First-principles data

We ran rev-vdW-DF2 on H adatom on Rh(111) precovered with 11.9 H atoms per nm² (surface cell area 1.01 nm²) and found that its net charge of the adsorbed species by Bader analysis is -0.15 e, its ΔΦ_ads is -0.01 eV and its top harmonic vibrational frequency of the adsorbed species is 1141 cm^-1.